First-principles data

| Compound | Symmetry | Functional | Result |
|---|---|---|---|
| ordered Rb0.5K0.5I | R-3m, rhombohedral | r2SCAN+rVV10 | heat of formation -1.70 eV per atom |
| Hf(HPO3)2 | P-3m1, trigonal | HSE06 | theoretical E_gap 6.71 eV |
| ScIn2F5 | C2/c, monoclinic | HSE06 | theoretical Eg (direct) 3.18 eV; theoretical electronic band gap Eg with SOC included 2.74 eV |
| Nb12PdAl3 | Pmmm, orthorhombic | r2SCAN | real permittivity ε′ at 633 nm -8.2; ε″(633 nm) 30 |